Bi2Se3 on Sb2Te3 by r2SCAN+rVV10 (remark: unreliable, as it has next to no gap) -> interface binding energy 15.1 meV Å⁻², interlayer distance 3.42 angstrom, interfacial dipole shift 0.355 eV
WS2/MoxW1−xSe2 (x = 0.75) bilayer by r2SCAN+rVV10 -> interface binding energy 17.6 meV Å⁻², interlayer distance 3.51 angstrom, interfacial dipole shift 0.0105 eV